First-principles data

Formula; Symmetry; Functional; Elastic constant (C11) [GPa]; Elastic constant (C12) [GPa]; Elastic constant (C13) [GPa]; Elastic constant (C22) [GPa]; Elastic constant (C23) [GPa]; Elastic constant (C33) [GPa]
YAsO; Imm2, No. 44; r2SCAN; 176; 44.2; 83.2; 183; 43.8; 163
In2Zn3Sr3; Cmcm, No. 63; r2SCAN; 62.3; 35.8; 22.9; 52.9; 21.4; 56.7